Calculated properties

LAK ΔSCF on r²SCAN geometries predicts that an O atom (neighbours Zn at 1.97 Å (which has 4 O), In at 2.06 Å (4 O), In at 2.10 Å (5 O); 2.43 Å from the defect) at an O vacancy holding one H (charge +1; as H on metal; the missing O was bonded to 2 In and 2 Zn; nearest metals Zn at 1.9 Å, In at 2.2 Å, In at 2.4 Å, Zn at 2.7 Å and Zn at 3.6 Å) in indium zinc oxide (amorphous, 1 In per 5 Zn) (remark: not checked against measurements; a learned potential made the glass; without the cell's charged background, about 0.2 eV higher per unit of positive charge) has an E_B(O 1s) − ⟨E_B(O 1s, defect-free film)⟩ of 0.24 eV. HSE06 ΔSCF predicts that an O atom (bonded to 1 Al at 1.76 Å and 2 Zr at 2.04 to 2.24 Å; 2.0 Å from the defect's centre; 0.6 Å into the amorphous Al2O3 from the interface) at an O vacancy (charge +2; 2.0 Å into the amorphous Al2O3 from the interface) in a stack of all-amorphous ZrO2-on-Al2O3 stack (remark: atoms' shifts narrowly missed their lab check; one small model of the interface; includes a wider rearrangement of the stack; includes this model's interface dipole) has an O 1s chemical shift from the average binding energy in the bulk-like region of the amorphous ZrO2 in the absence of the defect of 0.53 eV. HSE06 ΔSCF on r²SCAN+rVV10 geometries gives a surface O atom (bonded to 2 La, and to Zr of the adsorbate; 0.2 Å below the adsorbate-free surface's top heavy atom) beside the adsorbed product of the step O-H* + Zr(NEtMe)4 → O-Zr(NEtMe)3* + HNEtMe on hydroxylated hexagonal La2O3(0001) (10.0 OH/nm²) (adsorbate coverage of 0.83 per nm²) (remark: its lab check passed, but had no case like this; one of several forms of this termination; the surface is metastable, as it has a lower form; the substrate's O line converged slowly; the product may have lower forms; a little less sure, as it converged slowly) a ΔE_B(O 1s) relative to the substrate line of 0.65 eV. HSE06 ΔSCF on r²SCAN geometries predicts that an O atom (neighbours Zn at 1.94 Å (which has 4 O), Zn at 2.03 Å (4 O), Zn at 2.11 Å (4 O), In at 2.13 Å (6 O); 3.46 Å from the defect) at an O vacancy (charge +2; the missing O was bonded to 2 In and 2 Zn; nearest metals Zn at 2.1 Å, In at 2.2 Å, In at 2.3 Å, Zn at 2.5 Å and Ga at 2.7 Å) in amorphous InGaZnO4 (cooled at 3 K/ps) (remark: not checked against measurements; a learned potential made the glass; includes a lasting rearrangement of the glass; without the cell's charged background, about 0.2 eV higher per unit of positive charge) has an E_B(O 1s) − ⟨E_B(O 1s, defect-free film)⟩ of -0.27 eV. HSE06 ΔSCF on r²SCAN geometries gives an O atom (neighbours In at 2.05 Å (which has 5 O), In at 2.09 Å (6 O), In at 2.11 Å (6 O); 2.95 Å from the defect) at interstitial H (charge -1; as H on metal; nearest metals Zn at 1.7 Å, In at 1.9 Å, Zn at 2.9 Å, Zn at 3.4 Å and Ga at 3.5 Å) in In-Ga-Zn oxide (amorphous, 2:1:3 metal atomic ratio) (remark: not checked against measurements; a learned potential made the glass; usually not the lowest form at this charge; includes a lasting rearrangement of the glass; without the cell's charged background, about 0.2 eV higher per unit of positive charge) an E_B(O 1s) − ⟨E_B(O 1s, defect-free film)⟩ of -0.78 eV. r²SCAN ΔSCF on HSE06 geometries gives an O atom (bonded to 3 Al at 1.78 to 1.89 Å; 3.0 Å from the defect's centre; 3.1 Å into the amorphous Al2O3 from the interface) at an O vacancy with added 2 H (charge 0; 1.3 Å into the amorphous Al2O3 from the interface) in a stack of all-amorphous Al2O3-on-SiO2 stack (remark: atoms' shifts narrowly missed their lab check; one small model of the interface) an O 1s core-level shift relative to the same atom in the defect-free structure of 0.02 eV. r²SCAN ΔSCF on HSE06+D3(BJ) geometries predicts that an O atom (bonded to 4 Hf at 2.05 to 2.76 Å; 4.0 Å from the defect's centre; 3.9 Å into the amorphous HfO2 from the other interface) at interstitial H (charge -1; 6.6 Å into the amorphous HfO2 from the interface) in a stack of amorphous HfO2 on monolayer WSe2 (remark: atoms' shifts narrowly missed their lab check; one small model of the interface; includes a wider rearrangement of the stack) has an O 1s chemical shift from the average binding energy in the bulk-like region of the amorphous HfO2 in the absence of the defect of -0.57 eV. r²SCAN ΔSCF on HSE06 geometries gives an O atom (bonded to 3 Hf at 2.05 to 2.28 Å; 4.0 Å from the defect's centre; 2.8 Å into the amorphous HfO2 from the interface) at an O vacancy with added 2 H (charge 0; at the interface) in a stack of HfO2/Si(001) (remark: atoms' shifts narrowly missed their lab check; one small model of the interface) an O 1s core-level shift relative to the same atom in the defect-free structure of -0.01 eV.